We ran PBEsol on InAg<sub>2</sub>ZnLa<sub>4</sub> (R-3m) and found that its ΔH<sub>f</sub> is -0.30 eV per atom.
We ran MACE-MPA-0 (machine-learned potential) on CdTl<sub>2</sub>GeS<sub>4</sub> (I-42m) and found that its ΔH<sub>f</sub> is -0.46 eV per atom.
When Pd<sub>2</sub>Pt<sub>7</sub>Cu<sub>5</sub>W<sub>2</sub> (I-42m) is calculated with r2SCAN, the ΔH<sub>f</sub> is -0.11 eV per atom.
We ran HSE06 on MgPb<sub>3</sub>O (Pm-3m) and found that its ΔH<sub>f</sub> is -0.19 eV per atom.
When Sr2CdZnO2S2 (P3m1) is calculated with MACE-MPA-0 (machine-learned potential), the ΔH<sub>f</sub> is -1.83 eV per atom.
We ran RPA@r²SCAN on Pd<sub>3</sub>LaB (Pm-3m) (remark: doubtful: it includes the strain energy of another functional's geometry) and found that its ΔH<sub>f</sub> is -0.52 eV per atom.
When Cu<sub>3</sub>Fe<sub>2</sub>Ge (P6<sub>3</sub>/mmc) is calculated with PBEsol, the ΔH<sub>f</sub> is 0.15 eV per atom.
We ran r2SCAN on Rh2CoCuAl4 (R-3m, #166) and found that its ΔH<sub>f</sub> is -0.73 eV per atom.
When Bi<sub>7</sub>Al<sub>5</sub>Ga<sub>2</sub> (R3m) is calculated with PBEsol, the ΔH<sub>f</sub> is 0.10 eV per atom.
When Cu<sub>5</sub>Rh<sub>2</sub>Ni (Pmmm) is calculated with PET-OMat-S (machine-learned potential), the ΔH<sub>f</sub> is 0.07 eV per atom.
We ran PET-OMat-S (machine-learned potential) on AgFeS<sub>2</sub> (silver iron disulfide) (I-4) and found that its ΔH<sub>f</sub> is -0.19 eV per atom.
We ran HSE06 on In<sub>4</sub>Nb<sub>2</sub>Ca (I4/mmm) and found that its ΔH<sub>f</sub> is -0.20 eV per atom.
We ran LDA on CoFe<sub>6</sub>Ge (P4/mmm) (remark: doubtful: it includes the strain energy of another functional's geometry) and found that its ΔH<sub>f</sub> is -0.04 eV per atom.
When TaCrNi<sub>2</sub>O<sub>6</sub> (R3) is calculated with PBEsol, the ΔH<sub>f</sub> is -1.76 eV per atom.
We ran BEEF-vdW on Sr3Ni2O5 (Cmmm) (remark: doubtful: it includes the strain energy of another functional's geometry) and found that its ΔH<sub>f</sub> is -1.99 eV per atom.
When AuAgNi2In (R3m) is calculated with OFR2, the ΔH<sub>f</sub> is 0.22 eV per atom.
When NaKRbAs (P6<sub>3</sub>mc) is calculated with LDA, the ΔH<sub>f</sub> is -0.40 eV per atom.
When TiPtMo (Cmmm) is calculated with HSE06, the ΔH<sub>f</sub> is -0.48 eV per atom.
When CsPCl<sub>6</sub> (F-43m) is calculated with LDA, the ΔH<sub>f</sub> is -1.40 eV per atom.
When NiZrSi<sub>2</sub> (Cmcm) is calculated with MS-B86bl, the ΔH<sub>f</sub> is -0.73 eV per atom.
When CuAuCl<sub>6</sub> (R-3) is calculated with SevenNet-l3i5 (machine-learned potential), the ΔH<sub>f</sub> is -0.23 eV per atom.
When Ge<sub>5</sub>S<sub>2</sub>SeTe<sub>2</sub> (I4mm) is calculated with LDA, the ΔH<sub>f</sub> is -0.24 eV per atom.
When Ti<sub>3</sub>HfGe<sub>2</sub> (P-3m1) is calculated with r2SCAN, the ΔH<sub>f</sub> is -0.54 eV per atom.
We ran vdW-DF-cx on LiAlZr2O6 (Pmm2) (remark: doubtful: it includes the strain energy of another functional's geometry) and found that its ΔH<sub>f</sub> is -2.97 eV per atom.